Computed values

formula  space group  theory  average volume per atom [Å³/atom]
triclinic Ni3Pt2O7  P-1  DFT (r2SCAN)  11.0
tetragonal Zn9Be2Mn2As2Te10  P42/nmc  r2SCAN+rVV10  25.5
tetragonal CsAg2F6  I422  DFT (r2SCAN)  17.9
monoclinic BaW2O7  C2/c  DFT (r2SCAN)  14.5